Computed values

crystal	space group	case	theory	remark	result
electron-attachment-induced SiH<sub>3</sub> loss from gas-phase Rh(SiH<sub>3</sub>)(CO)<sub>2</sub> giving Rh(CO)<sub>2</sub>⁻	-	-	PBE0-D3(BJ)//ωB97X-D3(BJ)	not checked against measurements	thermochemical threshold energy at 0 K 0.77 eV
the aqueous cleavage of the Ga-N bond of [Ga(OH)3-NH2]⁻ (a cluster model of GaN in an alkali) by F⁻	-	3 further explicit waters, etchant at 1 mol/L, a path on which the metal first binds the new group	r2SCAN-D4/SMD//B3LYP-D4	this method missed its lab check; the change with temperature is unreliable; continuum solvation is poor at so high a charge; the metal has fewer neighbors than in many solids, so may react far more easily than its film; the metal may hold too few waters; ωB97M-V's barriers on metals are below measured ones	log10 of the Eyring rate per bond in s⁻¹ (80 °C, 1 mol/L of etchant) 6.1
adlayer of cod molecules on the (111) surface of platinum	-	1.29 nm² cell, cod: 1,5-cyclooctadiene	rev-vdW-DF2	-	work function (0.8 per nm²) 4.77 eV; mean Bader charge per adsorbate (0.8 per nm²) 0.17 e; work function (1.6 per nm²) 4.17 eV; mean Bader charge per adsorbate (1.6 per nm²) 0.04 e; work function (2.3 per nm²) 4.08 eV; mean Bader charge per adsorbate (2.3 per nm²) -0.01 e
GaAl7N8	Cm	interstitial Ti, an ordered alloy, in the growth that favours it most, with chemical potentials relative to the elements of -2.6 eV for Ti	r2SCAN with HSE06 band edges	a lower state may be missing; not checked against measurements	formation energy with Fermi level at valence band top (charge +2) 2.72 eV; formation energy with Fermi level at valence band top (charge +1) 6.42 eV; formation energy with Fermi level at valence band top (charge 0) 10.46 eV; formation energy with Fermi level at valence band top (charge -1) 15.14 eV; formation energy with Fermi level at valence band top (charge -2) 19.96 eV; formation energy with Fermi level at valence band top (charge -3) 25.96 eV